crystal & case & method & remark & result \\
\hline
gaseous Ga(EtCp)Me2 & name: (ethylcyclopentadienyl)dimethylgallium & ωB97M-V//ωB97X-D3(BJ) & - & Ga 4p share of the extra electron's orbital in the relaxed anion 48 %; Ga 4s share of the extra electron's orbital in the relaxed anion 17 %; C 2p share of the extra electron's orbital in the relaxed anion 17 %; H 1s share of the extra electron's orbital in the relaxed anion 6 %; share of the extra electron's orbital in the relaxed anion that lies outside the free atoms' occupied shells 8 %; root-mean-square radius of the extra electron's orbital in the relaxed anion 2.4 Å \\
gaseous GaMe2Br & name: bromodimethylgallium & ωB97M-V//ωB97X-D3(BJ) & - & Ga 4p share of the extra electron's orbital in the relaxed anion 42 %; Ga 4s share of the extra electron's orbital in the relaxed anion 21 %; C 2p share of the extra electron's orbital in the relaxed anion 10 %; Br 4p share of the extra electron's orbital in the relaxed anion 7 %; H 1s share of the extra electron's orbital in the relaxed anion 5 %; share of the extra electron's orbital in the relaxed anion that lies outside the free atoms' occupied shells 10 % \\
gaseous Ga(tBu)2 & name: bis(tert-butyl)gallium & ωB97M-V//ωB97X-D3(BJ) & - & Ga 4p share of the extra electron's orbital in the relaxed anion 44 %; Ga 4s share of the extra electron's orbital in the relaxed anion 22 %; C 2p share of the extra electron's orbital in the relaxed anion 20 %; H 1s share of the extra electron's orbital in the relaxed anion 6 %; share of the extra electron's orbital in the relaxed anion that lies outside the free atoms' occupied shells 4 %; root-mean-square radius of the extra electron's orbital in the relaxed anion 2.3 Å \\
gaseous Ga(NHMe)3 & name: tris(methylamido)gallium & ωB97M-V//ωB97X-D3(BJ) & the ion is at best metastable & Ga 4p share of the extra electron's orbital in the relaxed anion 36 %; N 2p share of the extra electron's orbital in the relaxed anion 22 %; Ga 4s share of the extra electron's orbital in the relaxed anion 20 %; H 1s share of the extra electron's orbital in the relaxed anion 4 %; share of the extra electron's orbital in the relaxed anion that lies outside the free atoms' occupied shells 13 %; root-mean-square radius of the extra electron's orbital in the relaxed anion 2.4 Å \\